Compound & Symmetry & Method & Result \\
\hline
monoclinic Ni(NH$_{3}$)$_{2}$C$_{2}$O$_{4}$ & C2/c & r2SCAN+U+rVV10 shifted to the HSE06 gap & refractive index at 589 nm in a direction 22° from the a axis 1.51; refractive index along the b axis at 589 nm 1.60; n (λ = 589 nm, E at 16° to c) 1.64 \\
In3ThCl7 & Cm & r2SCAN + spin-orbit coupling & valence-band spin splitting 0.00 meV; linear spin-splitting coefficient for holes 0.07 eV Å; magnitude of the conduction-band spin splitting 12 meV \\
triclinic C$_{6}$H$_{18}$Cl$_{2}$N$_{2}$O$_{4}$ & P1 & r2SCAN+rVV10 & E$_{form}$ -0.6 eV per atom \\
tetragonal As1 Ba1 Mn2 P1 & I4mm & DFT (r2SCAN) & electron effective mass in the ab plane 0.27 m₀; electron mass parallel to the c-axis 1.0 m₀ \\
TaIrCuAl & F-43m & DFT (r2SCAN) & atomic volume 15 Å^3/atom \\
Pt6Si5 & P21/m & DFT (r2SCAN) & C$_{11}$ 298 GPa; C$_{12}$ 164 GPa; C$_{13}$ 137 GPa; C$_{22}$ 254 GPa; C$_{23}$ 135 GPa; C$_{33}$ 369 GPa \\
monoclinic Cr1 O5 V2 & Cc & r2SCAN+U & B$_{0}$ 214 GPa \\
RbLi3Pa4O12 & Im-3 & hybrid DFT (HSE06) & computed E$_{g}$ 5.1 eV \\